compound  space group  case  theory  remark  result
Nb3WSi8  Immm  neutral vacancy on the niobium sublattice (site 1 of 2), 36-atom cell, from the pure elements  PET-OMat-S (machine-learned potential)  -  formation energy 4.37 eV
Ga2Al3P3As2  Cm  -  PET-OMAD-S (machine-learned potential)  -  volume 21.3 Å³ per atom
GeSb2Se2Te2  R3m  neutral vacancy on the selenium sublattice (next to 3 Ge and 3 Sb), 28-atom cell  optB88-vdW  -  computed gap between filled and empty levels 0.052 eV
MoFe2B4  Immm  -  BLYP  -  magnetic moment 0.20 μB per atom
YInN2  P4/mmm  neutral vacancy on the nitrogen sublattice (next to 2 In and 4 Y), 32-atom cell, from the pure elements  PET-MAD-S 1.6 (machine-learned potential)  -  formation energy 2.22 eV
WMoTe4  Pmma  -  vdW-DF2  -  formation energy 0.04 eV per atom
TaNbC2  Pmm2  oxygen at the carbon position (next to 2 Nb and 4 Ta), 1 in 16  DFT-PBEsol  -  lattice constant a 2.862 Å; lattice constant b 3.019 Å; lattice constant c 5.232 Å; mean distance from the doped site to its 6 nearest neighbours 2.292 Å; change in volume per atom -0.346 %
Ba2Sr2HfNbTi2O12  P-4m2  -  DFT-r2SCAN  doubtful  density of states within about 0.4 eV of the Fermi level 0.174 states/eV per atom